Calculated properties

PET-MAD-S 1.6 (machine-learned potential) gives WO3 in P4/nmm a lowest zone-center optical phonon frequency (negative if imaginary) of -120.7 cm⁻¹.

GGA-PBEsol predicts that Hf3ZrC4 in P4/mmm has a ΔHf of -0.99 eV atom⁻¹.